Calculated properties

| compound | system | functional | remark | base-10 logarithm of the per-site net rate in s⁻¹ at 150 °C, assuming no competing reactions | base-10 logarithm of the per-site net rate in s⁻¹ at 250 °C, assuming no competing reactions | base-10 logarithm of the per-site net rate in s⁻¹ at 350 °C, assuming no competing reactions |
|---|---|---|---|---|---|---|
| clean W(110) surface | reaction HfCp2Cl2 → C10H9Cl2Hf* + H* (by C-H scission; HfCp2Cl2 = dichlorobis(cyclopentadienyl)hafnium) at a full inhibitor layer of butanethiol (bound by BuSH → C4H9S* + ½ H2; 6.1 per nm²), 1.48 nm² cell, gas at 10 Pa | transition-state theory on rev-vdW-DF2//r²SCAN+rVV10 | not checked against measurements; from a constrained structure, not a true saddle; the final products' energy is unknown; the inhibitors move aside, over an unknown barrier; with estimated vibrations | -83.1 | -67.6 | -57.0 |
| clean Ru(0001) surface | reaction Ru(tmm)(CO)3 → Ru(tmm)(CO)2* + CO* (Ru(tmm)(CO)3 = tricarbonyl(trimethylenemethane)ruthenium) at a full inhibitor layer of butyltrihydroxysilane (bound by Si(nBu)(OH)3 → SiC4H11O3* + ½ H2; 5.1 per nm²), 1.57 nm² cell, gas at 10 Pa | transition-state theory on optB88-vdW//r²SCAN+rVV10 | not checked against measurements; a structure isn't fully relaxed; from a constrained structure, not a true saddle; the final products' energy is unknown; the inhibitors move aside, over an unknown barrier; with estimated vibrations | -65.1 | -52.9 | -44.6 |